Simulation summary

[r2SCAN] Ca₃Ni₃Zn in Cmcm, no. 63: width of hyperbolic range = 0.00 eV, mean interband ε2 from 800 to 2500 nm = 33
[r²SCAN+U] SrCrP₂O₇ in P2₁/c, no. 14: electron density of states mass = 12 m_e, effective density of conduction states at 300 K = 1.1e+21 per cm³, distance to the next conduction band of its spin = 0.00 eV, hole density of states mass = 18 m_e, effective density of valence states at 300 K = 2e+21 per cm³, distance to the next valence band of its spin = 0.00 eV
[r2SCAN] SrCdAsF in P4/nmm, no. 129: mean Bader charge (Sr) = 1.62 e, mean Bader charge (Cd) = 0.42 e, mean Bader charge (As) = -1.16 e, mean Bader charge (F) = -0.88 e
[r²SCAN+rVV10] BaBiAs in C2/m, no. 12: states at the Fermi level per eV per atom of its element (Ba 5d) = 0.13, states at the Fermi level per eV per atom of its element (Bi 6s) = 0.021, states at the Fermi level per eV per atom of its element (Bi 6p) = 0.28, states at the Fermi level per eV per atom of its element (As 4s) = 0.007, states at the Fermi level per eV per atom of its element (As 4p) = 0.17
[HSE06] CsKSiSe₃ in C2/m, no. 12: calculated band gap = 3.0 eV
[r²SCAN+rVV10] TiW2Se2S4 in P3m1: plasma frequency = 0.58 eV, rms Fermi velocity = 1.87 ×10⁵ m/s, resistivity times mean free path = 306 ×10⁻¹⁶ Ω m², lowest plasma frequency = 0.31 eV, highest plasma frequency = 0.67 eV, resistivity times mean free path along best axis = 226 ×10⁻¹⁶ Ω m²
[r²SCAN+rVV10] ordered HgTe₀.₅S₀.₅ in P4̄m2, no. 115: mean Bader basin volume (Hg) = 27.5 Å³, mean Bader basin volume (Te) = 37.8 Å³, mean Bader basin volume (S) = 27.2 Å³
[r²SCAN shifted to the HSE06 gap] CsAu(IO3)4 in C2: refractive index at long wavelengths = 2.00, electronic permittivity = 4.00, refractive index at 589 nm = 2.06, birefringence at long wavelengths = 0.208, birefringence at 589 nm = 0.239, Abbe number = 20